Formula, Case, Method, Remark, ¹¹⁵In NQCC (C_Q) [MHz], EFG tensor asymmetry
amorphous InGaZnO4 of low density (4.75 g/cm³), "In atom (bonded to 6 O at 2.12 to 2.45 Å), defect-free, quenched sample 8", r2SCAN, "such values missed their lab check, which had only other elements; a learned potential made the glass", -99, 0.57